r2SCAN run on Re5Ga (space group Cmmm), +3% biaxial strain in the (100) plane, other dimensions held finished: wavenumber of the lowest-lying optical phonon at the Brillouin zone centre (negative if imaginary) = 23.23 cm^-1
SevenNet-l3i5+D3(BJ) (machine-learned potential) run on CdHgSeTe (space group R3m), +3% biaxial strain in the (0001) plane, other dimensions held finished: wavenumber of the lowest-lying optical phonon at the Brillouin zone centre (negative if imaginary) = 20.79 cm^-1
PBEsol run on HfNb3O6 (space group R-3) finished: wavenumber of the lowest-lying optical phonon at the Brillouin zone centre (negative if imaginary) = 117.9 cm^-1
r2SCAN run on Pd3Au (space group I4/mmm), -1.5% biaxial strain in the (100) plane finished: wavenumber of the lowest-lying optical phonon at the Brillouin zone centre (negative if imaginary) = 124.9 cm^-1
r2SCAN run on zinc-blende GaAs (space group F-43m), +2.25% shear strain between [001] and [110] finished: wavenumber of the lowest-lying optical phonon at the Brillouin zone centre (negative if imaginary) = 261.5 cm^-1
r2SCAN run on ZnHgTe2 (space group Pmn21), at 1 GPa finished: wavenumber of the lowest-lying optical phonon at the Brillouin zone centre (negative if imaginary) = 17.33 cm^-1
PBEsol run on TaNbN2 (space group Pmm2) finished: wavenumber of the lowest-lying optical phonon at the Brillouin zone centre (negative if imaginary) = 125.8 cm^-1
PBEsol run on RbIrTe2 (space group P63/mmc) finished: wavenumber of the lowest-lying optical phonon at the Brillouin zone centre (negative if imaginary) = 24.42 cm^-1
PBEsol run on GaAlN2 (space group R-3m), at 4.5 GPa finished: wavenumber of the lowest-lying optical phonon at the Brillouin zone centre (negative if imaginary) = 205.1 cm^-1
Stillinger-Weber (force field) run on CdHgSe2 (space group Cm), -1.5% biaxial strain in the (001) plane finished: wavenumber of the lowest-lying optical phonon at the Brillouin zone centre (negative if imaginary) = 52.93 cm^-1
PET-MAD-S 1.6 (machine-learned potential) run on Co2RhNi3Mg6 (space group Immm), +2% biaxial strain in the (001) plane finished: wavenumber of the lowest-lying optical phonon at the Brillouin zone centre (negative if imaginary) = 62.67 cm^-1
r2SCAN run on CuGa3P2Te2 (space group P-4m2), on the lattice of CuIn3P2Te2 finished: wavenumber of the lowest-lying optical phonon at the Brillouin zone centre (negative if imaginary) = 55.16 cm^-1